Bi8Te9S3 (Pm, no. 6) by r2SCAN+D3(BJ) => conduction-band effective mass 0.25 m_0
InAl2P2Sb (Imm2, no. 44) by DFT (PBEsol) (remark: doubtful: the gap is so narrow that the bands may be inverted) => conduction-band effective mass 0.33 m_0
Rb2Sn2PSb (P3m1) by DFT-LDA => conduction-band effective mass 0.65 m_0
ZrGe2S5Te (Cm, no. 8) by DFT-LDA (remark: doubtful) => conduction-band effective mass 0.38 m_0
ZnAl2Se3S (Cm, no. 8) by MN15-L => conduction-band effective mass 0.44 m_0
NaBaAgPbSe4 (I-4, no. 82) by HSE06 hybrid DFT => conduction-band effective mass 0.29 m_0
SrGe4Se2S3 (Immm, no. 71) by r2SCAN meta-GGA (remark: doubtful) => conduction-band effective mass 0.14 m_0
CsTl2I3 (P-3m1) by r2SCAN meta-GGA => conduction-band effective mass 0.43 m_0
BaMg2O3 (P-3m1, no. 164) by r2SCAN meta-GGA => conduction-band effective mass 0.61 m_0
NaNCO (R3m), at 10 GPa by DFT-LDA => conduction-band effective mass 0.60 m_0
Cs2BaSrF6 (Fm-3m, no. 225) by r2SCAN meta-GGA => conduction-band effective mass 0.48 m_0
K3Bi3TeS2Se3 (Cm) by optB86b-vdW => conduction-band effective mass 0.19 m_0
RbMgCsF4 (I4mm, no. 107) by r2SCAN+D3(BJ) => conduction-band effective mass 0.49 m_0
BeHgSi2P4 (I-4, no. 82) by DFT (PBEsol) => conduction-band effective mass 0.42 m_0
Sn2Cd2SeTe3 (Pm, no. 6) by r2SCAN meta-GGA (remark: doubtful) => conduction-band effective mass 0.15 m_0
Sr2HfS4 (Pbam, no. 55) by DFT (PBEsol) => conduction-band effective mass 0.52 m_0
SrCaS2 (R-3m) by r2SCAN+SOC => conduction-band effective mass 0.42 m_0
Cd6S5Se (P31m, no. 157) by r2SCAN meta-GGA => conduction-band effective mass 0.15 m_0
Sr4S3Se (Pm-3m, no. 221) by WC => conduction-band effective mass 0.40 m_0
Ba2O8I3Br (C2, no. 5) by DFT (PBEsol) => conduction-band effective mass 0.78 m_0
NaPtPO4 (I4/mcm, no. 140) by WC (remark: doubtful) => conduction-band effective mass 1.83 m_0
NaICl2 (P63/mmc, no. 194) by DFT (PBEsol) => conduction-band effective mass 0.56 m_0
CsRbIn2O2 (Cm, no. 8) by r2SCAN meta-GGA => conduction-band effective mass 0.46 m_0
Cd5Zn3Se4Te4 (R3m, no. 160) by r2SCAN meta-GGA => conduction-band effective mass 0.10 m_0
Cs4H4S2TeSe (Cm) by DFT-LDA => conduction-band effective mass 0.38 m_0
ZnGeS2 (P3m1, no. 156) by vdW-DF3-opt1 => conduction-band effective mass 0.32 m_0
Rb2BeO2 (I4/mmm, no. 139) by SCAN+rVV10 => conduction-band effective mass 0.44 m_0
YSbO2F2 (P-4m2, no. 115) by mBJ => conduction-band effective mass 0.57 m_0
Li2Mg2TlGaO6 (C2, no. 5) by TASK => conduction-band effective mass 0.41 m_0
HgBe4SSe4 (R3m, no. 160) by r2SCAN meta-GGA => conduction-band effective mass 0.31 m_0
Cd2SrWO6 (C2/m) by DFT (PBEsol) => conduction-band effective mass 0.60 m_0
At2I (C2, no. 5) by r2SCAN+D3(BJ) => conduction-band effective mass 0.80 m_0